DFT results

## Pb2ZnF6 (P4_2/ncm, no. 138)
DFT-r2SCAN results
r²SCAN energy gap without spin-orbit interaction: 4.41 eV

## Rb4MgCl6 (R-3c, no. 167)
DFT-r2SCAN results
r²SCAN energy gap without spin-orbit interaction: 5.58 eV

## CaAlH5 (P2_1/c, no. 14)
DFT-r2SCAN results
r²SCAN energy gap without spin-orbit interaction: 2.99 eV

## K2AgIrBr6 (R-3)
DFT-r2SCAN results
r²SCAN energy gap without spin-orbit interaction: 1.22 eV

## C20H26N4NiO8 (P-1, no. 2)
DFT-r2SCAN results
r²SCAN energy gap without spin-orbit interaction: 1.78 eV

## Ba6As2NBr3 (C2/m, no. 12)
DFT-r2SCAN results
r²SCAN energy gap without spin-orbit interaction: 1.39 eV

## CoPtTaO6 (P4_2nm, no. 102)
DFT-r2SCAN results
r²SCAN energy gap without spin-orbit interaction: 0.94 eV

## C18H15ClN2O2 (P-1, no. 2)
DFT-r2SCAN results
r²SCAN energy gap without spin-orbit interaction: 3.30 eV

## TaHSe2 (R3m, no. 160)
DFT-r2SCAN results
r²SCAN energy gap without spin-orbit interaction: 1.90 eV

## Cu2ZrTe2Se (C2/m, no. 12)
DFT-r2SCAN results
r²SCAN energy gap without spin-orbit interaction: 0.31 eV

## In2PoSe2 (I41md)
DFT-r2SCAN results
r²SCAN energy gap without spin-orbit interaction: 1.47 eV

## HfSnGe2O7 (C2)
DFT-r2SCAN results
r²SCAN energy gap without spin-orbit interaction: 3.30 eV